## RuTiO$_{4}$ (ruthenium titanium oxide) (Cmmm, #65)
GGA-PBE results
average DOS within approximately ±0.2 eV of the Fermi level: 0.554 states/eV per atom
DOS spin polarization near E$_{F}$: -38.67 %
largest local spin magnetic moment μ$_{spin}$: 0.767 μ_B

## NiPdSn$_{8}$ intermetallic (C222, #21)
WC results
remark: doubtful: the k-mesh, or the interpolation on it, may be too coarse
average DOS within approximately ±0.2 eV of the Fermi level: 0.342 states/eV per atom

## θ-CuGa2 (P4/mmm)
GGA-PBE results
average DOS within approximately ±0.2 eV of the Fermi level: 0.285 states/eV per atom
average band velocity magnitude at E$_{F}$: 10.36 10⁵ m/s

## HfTa2C3 (I4/mmm), +0.8% uniaxial strain along [100]
WC results
average DOS within approximately ±0.2 eV of the Fermi level: 0.284 states/eV per atom